Task: estimate the DFT-PBEsol result for Pca2_1 ZrO$_2$:(Al,Si) with 6.25% Al and 3.12% Si on the cation sublattice and 1.56% charge-compensating V_O on the O sublattice (cell and ions relaxed to zero stress, single Zr$_{29}$Al$_2$SiO$_{63}$ SQS cell, single-domain state, 1 along the long axis, 3 along P measured from the fluorite phase) (remark: not checked against measurements; the polar phase is strongly distorted).
Answer: elastic constant C44 65 GPa, elastic constant C55 32 GPa and elastic constant C66 71 GPa

Q: What does DFT-PBEsol give for polar o-HfO$_2$ co-doped with cation-site Sc (12.5%) and anion-site F (6.25%) (cell and ions relaxed to zero stress, single Hf$_{28}$Sc$_4$O$_{60}$F$_4$ SQS cell, single-domain state, 1 along the long axis, 3 along P measured from the fluorite phase) (remark: not checked against measurements)?
A: The elastic constant C44 is 85 GPa, the elastic constant C55 is 86 GPa and the elastic constant C66 is 121 GPa.

Task: estimate the DFT (LDA) result for polar orthorhombic (Pca21) Hf0.25Zr0.75O2 with Ce on 3.12% of the cation sites (stress-free, one quasi-random Zr24Hf7CeO64 cell, single domain, axis 1 the long one and 3 along the polarization as counted from fluorite) (remark: not checked against measurements).
Answer: elastic constant C44 88 GPa, elastic constant C55 93 GPa and elastic constant C66 130 GPa

Task: estimate the DFT-PBEsol result for polar orthorhombic (Pca21) ZrO2 ((111) film at +3% biaxial strain, single domain, axis 1 the long one and 3 along the polarization as counted from fluorite) (remark: not checked against measurements).
Answer: elastic constant C44 69 GPa, elastic constant C55 40 GPa and elastic constant C66 83 GPa

Task: estimate the r2SCAN+rVV10 result for Pca2_1 ZrO$_2$:(Al,Gd) with 3.12% Al and 3.12% Gd on the cation sublattice and 1.56% charge-compensating V_O on the O sublattice (cell and ions relaxed to zero stress, single Zr$_{30}$AlGdO$_{63}$ SQS cell, single-domain state, 1 along the long axis, 3 along P measured from the fluorite phase) (remark: not checked against measurements).
Answer: elastic constant C44 78 GPa, elastic constant C55 72 GPa and elastic constant C66 108 GPa

Q: What does DFT (LDA) give for Pr-doped polar orthorhombic HfO$_2$ (Pca2₁) with Pr on 12.5% of cation sites and charge-compensating vacancies on 3.12% of O sites (cell and ions relaxed to zero stress, single Hf$_{28}$Pr$_4$O$_{62}$ SQS cell, single-domain state, 1 along the long axis, 3 along P measured from the fluorite phase) (remark: not checked against measurements; the polar phase is strongly distorted)?
A: The elastic constant C44 is 78 GPa, the elastic constant C55 is 71 GPa and the elastic constant C66 is 90 GPa.

Q: What does r2SCAN+rVV10 give for Ge-doped, O-deficient polar orthorhombic Pca2_1 ZrO$_2$ with Ge on 6.25% of cation sites and uncompensated vacancies on 3.12% of O sites (cell and ions relaxed to zero stress, single Zr$_{30}$Ge$_2$O$_{62}$ SQS cell, single-domain state, 1 along the long axis, 3 along P measured from the fluorite phase) (remark: not checked against measurements)?
A: The elastic constant C44 is 80 GPa, the elastic constant C55 is 75 GPa and the elastic constant C66 is 100 GPa.

Task: estimate the hybrid DFT (HSE06) result for Pca2_1 Hf$_{0.5}$Zr$_{0.5}$O$_2$:(Gd,Sc) with 6.25% Gd and 6.25% Sc on the cation sublattice and 3.12% charge-compensating V_O on the O sublattice (cell and ions relaxed to zero stress, single Hf$_{14}$Zr$_{14}$Gd$_2$Sc$_2$O$_{62}$ SQS cell, single-domain state, 1 along the long axis, 3 along P measured from the fluorite phase) (remark: not checked against measurements; the polar phase is strongly distorted).
Answer: elastic constant C44 70 GPa, elastic constant C55 52 GPa and elastic constant C66 88 GPa

Q: What does DFT (r2SCAN) give for W-doped polar orthorhombic (Pca2_1) HfO$_2$ with W on 6.25% of the cation sites and compensating vacancies on 3.12% of the cation sites (cell and ions relaxed to zero stress, single Hf$_{29}$W$_2$O$_{64}$ SQS cell, single-domain state, 1 along the long axis, 3 along P measured from the fluorite phase) (remark: not checked against measurements)?
A: The elastic constant C44 is 83 GPa, the elastic constant C55 is 79 GPa and the elastic constant C66 is 121 GPa.

Q: What does DFT-PBEsol give for Co-doped polar orthorhombic ZrO$_2$ (Pca2₁) with Co on 9.38% of cation sites and charge-compensating vacancies on 4.69% of O sites (cell and ions relaxed to zero stress, single Zr$_{29}$Co$_3$O$_{61}$ SQS cell, single-domain state, 1 along the long axis, 3 along P measured from the fluorite phase) (remark: not checked against measurements; the gap is narrow, which makes responses unsure)?
A: The elastic constant C44 is 60 GPa, the elastic constant C55 is 66 GPa and the elastic constant C66 is 85 GPa.

Q: What does hybrid DFT (HSE06) give for Ca-substituted polar orthorhombic ZrO$_2$ with Ca on 3.12% of cation sites, having compensating vacancies on 1.56% and uncompensated vacancies on 1.56% of its O sites (cell and ions relaxed to zero stress, single Zr$_{31}$CaO$_{62}$ SQS cell, single-domain state, 1 along the long axis, 3 along P measured from the fluorite phase) (remark: not checked against measurements)?
A: The elastic constant C44 is 83 GPa, the elastic constant C55 is 73 GPa and the elastic constant C66 is 107 GPa.

Q: What does DFT (LDA) give for polar orthorhombic (Pca21) ZrO2 with Ba on 3.12% of the cation sites and compensating vacancies on 1.56% of the O sites ((111) film at +3% biaxial strain, one quasi-random Zr31BaO63 cell, single domain, axis 1 the long one and 3 along the polarization as counted from fluorite) (remark: not checked against measurements)?
A: The elastic constant C44 is 70 GPa, the elastic constant C55 is 50 GPa and the elastic constant C66 is 82 GPa.

Q: What does DFT-PBEsol give for Sr-doped polar orthorhombic ZrO$_2$ (Pca2₁) with Sr on 3.12% of cation sites and charge-compensating vacancies on 1.56% of O sites (one Zr$_{31}$SrO$_{63}$ quasi-random supercell as a single-domain (111) film, equibiaxial strain of -1%, Voigt axes set with 1 on the long axis and 3 on the polarization vector counted from the fluorite structure) (remark: not checked against measurements)?
A: The elastic constant C44 is 80 GPa, the elastic constant C55 is 81 GPa and the elastic constant C66 is 112 GPa.

Q: What does hybrid DFT (HSE06) give for polar orthorhombic (Pca21) HfO$_2$ with Ce on 3.12% of the cation sites (cell and ions relaxed to zero stress, single Hf$_{31}$CeO$_{64}$ SQS cell, single-domain state, 1 along the long axis, 3 along P measured from the fluorite phase) (remark: not checked against measurements)?
A: The elastic constant C44 is 98 GPa, the elastic constant C55 is 89 GPa and the elastic constant C66 is 132 GPa.

Q: What does DFT-PBEsol give for polar orthorhombic (Pca21) Hf0.5Zr0.5O2 with La on 3.12% of the cation sites and Ta on 3.12% of the cation sites (stress-free, one quasi-random Hf15Zr15LaTaO64 cell, single domain, axis 1 the long one and 3 along the polarization as counted from fluorite) (remark: not checked against measurements)?
A: The elastic constant C44 is 84 GPa, the elastic constant C55 is 84 GPa and the elastic constant C66 is 122 GPa.

Q: What does DFT (r2SCAN) give for Lu-doped polar orthorhombic HfO$_2$ (Pca2₁) with Lu on 18.8% of cation sites and charge-compensating vacancies on 4.69% of O sites (cell and ions relaxed to zero stress, single Hf$_{26}$Lu$_6$O$_{61}$ SQS cell, single-domain state, 1 along the long axis, 3 along P measured from the fluorite phase) (remark: not checked against measurements; the polar phase is strongly distorted; a more distorted form of the stress-free polar phase is lower)?
A: The elastic constant C44 is 64 GPa, the elastic constant C55 is 58 GPa and the elastic constant C66 is 86 GPa.

Task: estimate the DFT (LDA) result for polar orthorhombic (Pca21) HfO$_2$ with Te on 12.5% of the cation sites (cell and ions relaxed to zero stress, single Hf$_{28}$Te$_4$O$_{64}$ SQS cell, single-domain state, 1 along the long axis, 3 along P measured from the fluorite phase) (remark: not checked against measurements).
Answer: elastic constant C44 95 GPa, elastic constant C55 99 GPa and elastic constant C66 126 GPa

Task: estimate the r2SCAN+rVV10 result for polar orthorhombic (Pca21) Hf0.5Zr0.5O2 with Ca on 3.12% of the cation sites, compensating vacancies on 1.56% of the O sites and uncompensated vacancies on 3.12% of the O sites (stress-free, one quasi-random Zr16Hf15CaO61 cell, single domain, axis 1 the long one and 3 along the polarization as counted from fluorite) (remark: not checked against measurements).
Answer: elastic constant C44 84 GPa, elastic constant C55 83 GPa and elastic constant C66 116 GPa

Task: estimate the DFT (LDA) result for polar orthorhombic (Pca21) ZrO2 with Sc on 3.12% of the cation sites and F on 1.56% of the anion sites (stress-free, one quasi-random Zr31ScO63F cell, single domain, axis 1 the long one and 3 along the polarization as counted from fluorite) (remark: not checked against measurements).
Answer: elastic constant C44 86 GPa, elastic constant C55 93 GPa and elastic constant C66 129 GPa

Task: estimate the DFT-PBEsol result for polar orthorhombic (Pca21) ZrO2 with Ca on 3.12% of the cation sites and Nb on 6.25% of the cation sites (stress-free, one quasi-random Zr29Nb2CaO64 cell, single domain, axis 1 the long one and 3 along the polarization as counted from fluorite) (remark: not checked against measurements).
Answer: elastic constant C44 79 GPa, elastic constant C55 82 GPa and elastic constant C66 117 GPa

Task: estimate the DFT (r2SCAN) result for polar orthorhombic (Pca21) HfO$_2$ with Ce on 6.25% of the cation sites (one Hf$_{30}$Ce$_2$O$_{64}$ quasi-random supercell as a single-domain (001) film, equibiaxial strain of -3%, Voigt axes set with 1 on the long axis and 3 on the polarization vector counted from the fluorite structure) (remark: not checked against measurements).
Answer: elastic constant C44 100 GPa, elastic constant C55 105 GPa and elastic constant C66 156 GPa

Task: estimate the DFT-PBEsol result for Mg-doped polar orthorhombic ZrO$_2$ (Pca2₁) with Mg on 3.12% of cation sites and charge-compensating vacancies on 1.56% of O sites (one Zr$_{31}$MgO$_{63}$ quasi-random supercell as a single-domain (111) film, equibiaxial strain of 0%, Voigt axes set with 1 on the long axis and 3 on the polarization vector counted from the fluorite structure) (remark: not checked against measurements).
Answer: elastic constant C44 76 GPa, elastic constant C55 75 GPa and elastic constant C66 109 GPa

Q: What does DFT (LDA) give for polar orthorhombic (Pca21) ZrO2 with Gd on 12.5% of the cation sites and Nb on 12.5% of the cation sites (stress-free, one quasi-random Zr24Gd4Nb4O64 cell, single domain, axis 1 the long one and 3 along the polarization as counted from fluorite) (remark: not checked against measurements)?
A: The elastic constant C44 is 80 GPa, the elastic constant C55 is 82 GPa and the elastic constant C66 is 120 GPa.

Task: estimate the r2SCAN+rVV10 result for Y-doped polar orthorhombic Hf$_{0.5}$Zr$_{0.5}$O$_2$ (Pca2₁) with Y on 6.25% of cation sites and charge-compensating vacancies on 1.56% of O sites (one Hf$_{15}$Zr$_{15}$Y$_2$O$_{63}$ quasi-random supercell as a single-domain (001) film, equibiaxial strain of +3%, Voigt axes set with 1 on the long axis and 3 on the polarization vector counted from the fluorite structure) (remark: not checked against measurements).
Answer: elastic constant C44 77 GPa, elastic constant C55 45 GPa and elastic constant C66 82 GPa